{"formula": "Zr₃C₂", "sg": "No. 166", "xc": "r²SCAN", "minimum zirconium–carbon bond distance d_min [Å]": 2.26}
{"formula": "C₁₂H₁₂O₃", "sg": "No. 2", "xc": "r2SCAN+rVV10", "minimum hydrogen–oxygen bond distance d_min [Å]": 0.98, "minimum carbon–hydrogen bond distance d_min [Å]": 1.08, "minimum carbon–oxygen bond distance d_min [Å]": 1.23, "closest C–C contact distance [Å]": 1.35}
{"formula": "Y3RuAl3Sn2", "sg": "P-62m", "xc": "r²SCAN", "minimum ruthenium–aluminum bond distance d_min [Å]": 2.68, "minimum yttrium–ruthenium bond distance d_min [Å]": 2.87, "minimum aluminum–tin bond distance d_min [Å]": 2.93}
{"formula": "NiPtP", "sg": "No. 11", "xc": "r²SCAN", "minimum nickel–phosphorus bond distance d_min [Å]": 2.22, "minimum platinum–phosphorus bond distance d_min [Å]": 2.36}
{"formula": "Na2AuAsI6", "sg": "R3", "xc": "r2SCAN+rVV10", "minimum gold–iodine bond distance d_min [Å]": 2.68, "minimum arsenic–iodine bond distance d_min [Å]": 2.77, "minimum sodium–iodine bond distance d_min [Å]": 3.13}
{"formula": "Sr₂Zn₃Al₄Sn", "sg": "No. 115", "xc": "r²SCAN", "minimum zinc–aluminum bond distance d_min [Å]": 2.54, "minimum aluminum–tin bond distance d_min [Å]": 2.75, "minimum strontium–zinc bond distance d_min [Å]": 3.33}
{"formula": "CaNb(PO₄)₂", "sg": "No. 12", "xc": "r²SCAN", "minimum phosphorus–oxygen bond distance d_min [Å]": 1.49, "minimum niobium–oxygen bond distance d_min [Å]": 1.96, "minimum calcium–oxygen bond distance d_min [Å]": 2.33}
{"formula": "TlAcTeO6", "sg": "P-31c", "xc": "r²SCAN", "minimum tellurium–oxygen bond distance d_min [Å]": 1.94, "minimum thallium–oxygen bond distance d_min [Å]": 2.26, "minimum actinium–oxygen bond distance d_min [Å]": 2.54}
{"formula": "Ba₂CdF₆", "sg": "No. 71", "xc": "r²SCAN", "minimum cadmium–fluorine bond distance d_min [Å]": 2.34, "minimum barium–fluorine bond distance d_min [Å]": 2.62}
{"formula": "CrH2F2", "sg": "C2/m", "xc": "r2SCAN+U+rVV10", "closest H–H contact distance [Å]": 0.75, "minimum chromium–fluorine bond distance d_min [Å]": 1.99}
{"formula": "RbPdInCl6", "sg": "P312", "xc": "r2SCAN+rVV10", "minimum palladium–chlorine bond distance d_min [Å]": 2.52, "minimum indium–chlorine bond distance d_min [Å]": 2.53, "minimum rubidium–chlorine bond distance d_min [Å]": 3.23}
{"formula": "Tl₉ScTe₆", "sg": "No. 87", "xc": "r2SCAN+rVV10", "minimum scandium–tellurium bond distance d_min [Å]": 2.96, "minimum thallium–tellurium bond distance d_min [Å]": 3.16}
{"formula": "RbTmMgTe₃", "sg": "No. 63", "xc": "r2SCAN+rVV10", "minimum magnesium–tellurium bond distance d_min [Å]": 2.74, "minimum thulium–tellurium bond distance d_min [Å]": 3.07, "minimum rubidium–tellurium bond distance d_min [Å]": 3.65}
{"formula": "Pd₃Zn₁₀", "sg": "No. 8", "xc": "r²SCAN", "minimum palladium–zinc bond distance d_min [Å]": 2.54, "closest Zn–Zn contact distance [Å]": 2.57}
{"formula": "C6H14ClNO5", "sg": "P21", "xc": "r2SCAN+rVV10", "minimum hydrogen–oxygen bond distance d_min [Å]": 0.98, "minimum hydrogen–nitrogen bond distance d_min [Å]": 1.03, "minimum carbon–hydrogen bond distance d_min [Å]": 1.09, "minimum carbon–oxygen bond distance d_min [Å]": 1.39, "minimum hydrogen–chlorine bond distance d_min [Å]": 2.14}
{"formula": "La₂Co₃IrAs₄", "sg": "No. 115", "xc": "r²SCAN", "minimum cobalt–arsenic bond distance d_min [Å]": 2.36, "minimum iridium–arsenic bond distance d_min [Å]": 2.50, "minimum lanthanum–arsenic bond distance d_min [Å]": 3.14}
{"formula": "strontium pyrovanadate", "sg": "No. 36", "xc": "r²SCAN", "minimum vanadium–oxygen bond distance d_min [Å]": 1.65, "minimum strontium–oxygen bond distance d_min [Å]": 2.44}
{"formula": "Cu₂MnGaSe₄", "sg": "No. 82", "xc": "r²SCAN", "minimum copper–selenium bond distance d_min [Å]": 2.40, "minimum gallium–selenium bond distance d_min [Å]": 2.43, "minimum manganese–selenium bond distance d_min [Å]": 2.49}
{"formula": "Ba₂LaZn", "sg": "No. 99", "xc": "r²SCAN", "minimum lanthanum–zinc bond distance d_min [Å]": 3.17, "minimum barium–zinc bond distance d_min [Å]": 3.54, "closest Ba–Ba contact distance [Å]": 4.00}
{"formula": "Zr₃AuIn₂", "sg": "No. 123", "xc": "r²SCAN", "minimum zirconium–gold bond distance d_min [Å]": 2.97, "closest In–In contact distance [Å]": 3.14, "closest Zr–Zr contact distance [Å]": 3.14}
{"formula": "NiV₅(PO₄)₆", "sg": "No. 1", "xc": "r2SCAN+U", "minimum phosphorus–oxygen bond distance d_min [Å]": 1.48, "minimum vanadium–oxygen bond distance d_min [Å]": 1.83, "minimum nickel–oxygen bond distance d_min [Å]": 1.97}
{"formula": "Ba3As2P4O16", "sg": "C2/c", "xc": "r²SCAN", "minimum phosphorus–oxygen bond distance d_min [Å]": 1.50, "minimum arsenic–oxygen bond distance d_min [Å]": 1.77, "minimum barium–oxygen bond distance d_min [Å]": 2.70}
{"formula": "HfAgZn₁₄", "sg": "No. 38", "xc": "r²SCAN", "closest Zn–Zn contact distance [Å]": 2.58, "minimum silver–zinc bond distance d_min [Å]": 2.68, "minimum hafnium–zinc bond distance d_min [Å]": 2.75}
{"formula": "BaPt(BO₃)₂", "sg": "No. 148", "xc": "r²SCAN", "minimum boron–oxygen bond distance d_min [Å]": 1.38, "minimum platinum–oxygen bond distance d_min [Å]": 2.01, "minimum barium–oxygen bond distance d_min [Å]": 2.68}
{"formula": "FeThI", "sg": "P-3m1", "xc": "r2SCAN+rVV10", "closest Fe–Fe contact distance [Å]": 2.41, "minimum iron–thorium bond distance d_min [Å]": 2.93, "minimum thorium–iodine bond distance d_min [Å]": 3.32}
{"formula": "Ti₃GaC", "sg": "No. 63", "xc": "r²SCAN", "minimum titanium–carbon bond distance d_min [Å]": 2.10, "minimum titanium–gallium bond distance d_min [Å]": 2.70}
{"formula": "Nb₄Ir₅Ga", "sg": "No. 47", "xc": "r²SCAN", "minimum iridium–gallium bond distance d_min [Å]": 2.74, "closest Ir–Ir contact distance [Å]": 2.74, "minimum niobium–iridium bond distance d_min [Å]": 2.76}
{"formula": "Ti₅GaGe₃", "sg": "No. 193", "xc": "r²SCAN", "minimum titanium–gallium bond distance d_min [Å]": 2.54, "minimum titanium–germanium bond distance d_min [Å]": 2.63, "closest Ti–Ti contact distance [Å]": 2.67}
{"formula": "manganese tungstate", "sg": "No. 15", "xc": "r2SCAN+U+rVV10", "minimum tungsten–oxygen bond distance d_min [Å]": 1.78, "minimum manganese–oxygen bond distance d_min [Å]": 2.11}
{"formula": "Rb₂MoI₅Br", "sg": "No. 42", "xc": "r2SCAN+U+rVV10", "minimum molybdenum–bromine bond distance d_min [Å]": 2.55, "minimum molybdenum–iodine bond distance d_min [Å]": 2.79, "minimum rubidium–iodine bond distance d_min [Å]": 3.77}
{"formula": "Pt₆ZnGa", "sg": "No. 123", "xc": "r²SCAN", "minimum platinum–gallium bond distance d_min [Å]": 2.76, "closest Pt–Pt contact distance [Å]": 2.76, "minimum platinum–zinc bond distance d_min [Å]": 2.76}
{"formula": "Ca₄CrN₄", "sg": "No. 2", "xc": "r²SCAN", "minimum chromium–nitrogen bond distance d_min [Å]": 1.86, "minimum calcium–nitrogen bond distance d_min [Å]": 2.36}